DFT results

compound & symmetry & theory & computed energy gap [eV] \\
\hline
MgNiAl6V6O32As2 & R3, #146 & HSE & 2.1 \\